We ran SOGGA11 on CoNi5PdSb [I212121] and found that its N(E) within ~0.4 eV of EF is 1.246 states/eV per atom, its spin polarization near the Fermi level is -52.66 % and its maximum site-projected spin moment is 1.837 Bohr magnetons.
When a Pt_Al center (next to 6 Al and 8 Ru) in Al3Ru2 [I4/mmm, #139] (16.7% Pt-doped) is calculated with HSE06, the N(E) within ~0.4 eV of EF is 0.282 states/eV per atom.
When a Sn_Mg center in Ag5MgCa4 [P4/mmm, #123] (1/4 substitution) is calculated with LDA, the N(E) within ~0.4 eV of EF is 0.543 states/eV per atom.
When Al6IrSi2 [P31m, #157] is calculated with SCAN (remark: doubtful), the N(E) within ~0.4 eV of EF is 0.255 states/eV per atom.
We ran rev-vdW-DF2 on IrNb3 [Pm-3n, #223] and found that its N(E) within ~0.4 eV of EF is 0.773 states/eV per atom.
When Al2TaTi [P4/mmm, #123] is calculated with BEEF-vdW, the N(E) within ~0.4 eV of EF is 0.630 states/eV per atom.
When a neutral H_i center in TaHfTiSe6 [P3m1, #156] (36-site supercell) is calculated with HSE06+D3(BJ), the N(E) within ~0.4 eV of EF is 0.299 states/eV per atom.
We ran r2SCAN on As substituting for P in SrYPt2P2 [P-3m1] (1 in 8) and found that its N(E) within ~0.4 eV of EF is 0.293 states/eV per atom.